Simulation summary

With r²SCAN+rVV10, we obtain for Zn3Ga2Te4 (space group Pmm2, #25) a V/N of 28.2 Å³/atom.